DFT results

We ran r2SCAN on LaCuMnSe3 in No. 11 (300 K) and found that its a-axis lattice thermal conductivity is 1.0 W m⁻¹ K⁻¹, its lattice thermal conductivity along the b axis is 1.8 W m⁻¹ K⁻¹ and its lattice thermal conductivity along the c axis is 1.4 W m⁻¹ K⁻¹.
We ran r2SCAN on AgAlF5 in Immm (remark: has imaginary modes; without LO-TO splitting) and found that its highest-frequency Γ mode without LO–TO splitting is 611 cm^-1.
When mobile holes (h⁺) in KAgSe in No. 129 is calculated with HSE06 with spin–orbit coupling, the S at carrier concentration 1e+18 cm⁻³ and T = 600 K is 635 μV K⁻¹, the S at carrier concentration 1e+19 cm⁻³ and T = 600 K is 438 μV K⁻¹, the S at carrier concentration 1e+20 cm⁻³ and T = 600 K is 248 μV K⁻¹ and the S at carrier concentration 1e+21 cm⁻³ and T = 600 K is 104 μV K⁻¹.
We ran r2SCAN on ZnIn2GeN4 in No. 121 and found that its rms vibrational amplitude of zinc in the c direction at 298 K is 0.078 angstrom, its root-mean-square displacement of zinc perpendicular to the c axis at 298 K is 0.076 angstrom, its rms vibrational amplitude of indium in the c direction at 298 K is 0.068 angstrom, its root-mean-square displacement of indium perpendicular to the c axis at 298 K is 0.067 angstrom, its rms vibrational amplitude of germanium in the c direction at 298 K is 0.057 angstrom and its root-mean-square displacement of germanium perpendicular to the c axis at 298 K is 0.060 angstrom.
When MgSn2O3 in Pnma is calculated with r2SCAN, the largest ωLO among the polar modes is 585 cm^-1.
We ran r2SCAN with spin–orbit coupling on n-type conduction in Li4P4O8N4H4·4H2O in No. 2 and found that its S at carrier concentration 1e+18 cm⁻³ and T = 900 K is -568 μV K⁻¹, its S at carrier concentration 1e+19 cm⁻³ and T = 900 K is -371 μV K⁻¹ and its S at carrier concentration 1e+20 cm⁻³ and T = 900 K is -184 μV K⁻¹.
We ran r2SCAN on MgCuAl2 in No. 63 (remark: without LO-TO splitting) and found that its highest-frequency Γ mode without LO–TO splitting is 331 cm^-1.
We ran r2SCAN with spin–orbit coupling on electrons in K2LiAlH6 in R-3m and found that its S at carrier concentration 1e+18 cm⁻³ and T = 900 K is -537 μV K⁻¹, its S at carrier concentration 1e+19 cm⁻³ and T = 900 K is -340 μV K⁻¹ and its S at carrier concentration 1e+20 cm⁻³ and T = 900 K is -158 μV K⁻¹.
When CaPdIrO6 in No. 163 is calculated with r2SCAN, the rms vibrational amplitude of oxygen in the c direction at 298 K is 0.097 angstrom and the root-mean-square displacement of oxygen perpendicular to the c axis at 298 K is 0.083 angstrom.
When K2Be(C2O4)2 in Pnma (at 300 K) is calculated with r2SCAN, the a-axis lattice thermal conductivity is 0.80 W m⁻¹ K⁻¹, the lattice thermal conductivity along the b axis is 0.93 W m⁻¹ K⁻¹ and the lattice thermal conductivity along the c axis is 1.1 W m⁻¹ K⁻¹.
When MgHg2CdTe4 in No. 121 is calculated with r2SCAN+rVV10 and r2SCAN, the Raman shift of the strongest line is 128 cm^-1, the percentage of the total Raman spectral area in the strongest line is 24, the Raman efficiency (strongest line) is 590 ×10⁻⁹ per cm per sr, the spectrally integrated Raman efficiency (all bands) is 2500 ×10⁻⁹ per cm per sr and the average electronic dielectric constant is 8.90.
We ran r2SCAN on MgCdO2 in Pmmn and found that its frequency of the strongest IR mode is 385 cm^-1, its integrated intensity of the strongest infrared absorption band is 532 km/mol, its total infrared absorption intensity is 2524 km/mol and its largest ωLO among the polar modes is 623 cm^-1.
We ran r2SCAN on K2ScSi4O10F in No. 87 and found that its vibrational free energy at 50 K is 85 meV atom⁻¹, its vibrational free energy at 100 K is 84 meV atom⁻¹, its vibrational free energy at 200 K is 75 meV atom⁻¹, its vibrational free energy at 298 K is 59 meV atom⁻¹, its vibrational free energy at 600 K is -21 meV atom⁻¹ and its vibrational free energy at 1000 K is -179 meV atom⁻¹.
When BaNiF4 in No. 36 is calculated with r2SCAN+U, the vibrational free energy at 50 K is 43 meV atom⁻¹, the vibrational free energy at 100 K is 40 meV atom⁻¹, the vibrational free energy at 200 K is 25 meV atom⁻¹, the vibrational free energy at 298 K is 1 meV atom⁻¹, the vibrational free energy at 600 K is -115 meV atom⁻¹ and the vibrational free energy at 1000 K is -326 meV atom⁻¹.
When Fe2TiSi in No. 225 is calculated with r2SCAN with spin–orbit coupling (remark: The undoped crystal's own electrons and holes change the coefficient by 10 μV/K or more up to 10¹⁸ per cm³ at 600 K and up to 10¹⁹ at 900 K, and the second set's often at heavier doping and lower temperature too. Those values hang on the gap, and on giving electrons and holes the same relaxation time), the thermopower S (undoped, T = 600 K) is 316 μV K⁻¹ and the thermopower S (undoped, T = 900 K) is 220 μV K⁻¹.
We ran r2SCAN+rVV10 on CsAuSe in Cmcm and found that its ω_max is 240 cm^-1 and its highest Γ-point LO phonon wavenumber is 240 cm^-1.